First-principles data

WAlN2 [P3m1], (11-20) surface, 4.5 Å film
functional: DFT-PBEsol
IP: 3.7 eV

monoclinic TiCl3 [C2/c], 2D sheet, 2 layers
functional: r²SCAN+D3(BJ)
IP: 5.7 eV

triclinic C3NH5Br [P-1], 2D sheet, 1 layer
functional: r²SCAN+D3(BJ)
IP: 7.1 eV

orthorhombic KCNSe(010) surface [Pbcm], 16.7 Å film
functional: DFT-r2SCAN
IP: 5.8 eV

monoclinic NbBa2Li3N4(001) surface [C2/c], 4.8 Å film
functional: HISS+SOC
IP: 3.0 eV

orthorhombic ZnSrO2(100) surface [Pnma], 14.5 Å film
functional: DFT-r2SCAN
IP: 5.1 eV

trigonal MgRbSbBr6(11-20) surface [P312], 3.5 Å film
functional: DFT-HSE06
remark: doubtful: the cell's symmetry or starting geometry may have kept it from a lower structure
IP: 6.9 eV

monoclinic PbMgSe2(100) surface [C2/m], 10.1 Å film
functional: DFT-PBEsol
IP: 4.0 eV

rhombohedral ordered Cd0.25Zn0.75S(11-20) surface [R3m], 9.6 Å film
functional: DFT-PBEsol
IP: 6.1 eV

trigonal CoAgK2H6(11-20) surface [P-3m1], 11.2 Å film
functional: DFT-HSE06
IP: 4.8 eV

monoclinic ZnSnCdO3(010) surface [P21/m], 4.4 Å film
functional: r²SCAN+D3(BJ)
IP: 5.4 eV

hexagonal MoTe2 [P-6m2], 2D sheet, 1 layer
functional: r²SCAN+rVV10
IP: 5.1 eV
experiment: MoTe2 (P63/mmc): ionisation energy = 4.9 eV ((0001) face, photoemission)